DFT results

DD-r2SCANH with spin-orbit coupling run on Tl₂Cu₂GeS₄ (P2/c) finished: E_g^dir − E_g (DD-r2SCANH) = 0.24 eV
DD-r2SCANH with spin-orbit coupling run on Li2BaSrSb2 (Pmn21) finished: E_g^dir − E_g (DD-r2SCANH) = 0.00 eV
DD-r2SCANH with spin-orbit coupling run on LiCu₂VSe₄ (P-42m) finished: E_g^dir − E_g (DD-r2SCANH) = 0.20 eV
DD-r2SCANH run on phenacite (Be₂SiO₄) finished: E_g^dir − E_g (DD-r2SCANH) = 0.06 eV
DD-r2SCANH run on K₃VO₄ (P2₁3) finished: E_g^dir − E_g (DD-r2SCANH) = 0.00 eV
DD-r2SCANH with spin-orbit coupling run on alpha-CdSO₄ (Pmn2₁) finished: E_g^dir − E_g (DD-r2SCANH) = 0.37 eV
DD-r2SCANH with spin-orbit coupling run on BaSbO₂Cl (Cmcm) finished: E_g^dir − E_g (DD-r2SCANH) = 0.02 eV
DD-r2SCANH with spin-orbit coupling run on BePtF6 (R-3) finished: E_g^dir − E_g (DD-r2SCANH) = 0.00 eV
DD-r2SCANH with spin-orbit coupling run on RbAlMo2O8 (P-3m1) finished: E_g^dir − E_g (DD-r2SCANH) = 0.00 eV
DD-r2SCANH with spin-orbit coupling run on Mo₃O₂S₇ (Amm2) finished: E_g^dir − E_g (DD-r2SCANH) = 0.00 eV
DD-r2SCANH with spin-orbit coupling run on LiBiO₂ (C2/c) finished: E_g^dir − E_g (DD-r2SCANH) = 0.30 eV
DD-r2SCANH with spin-orbit coupling run on BaZrTeO₆ (P312) finished: E_g^dir − E_g (DD-r2SCANH) = 0.00 eV